First-principles data

formula	space group	system	theory	E_surf [J/m^2]
BaCaZnP2	Cmc21	(100) surface, 4.2 Å film	PBEsol	0.79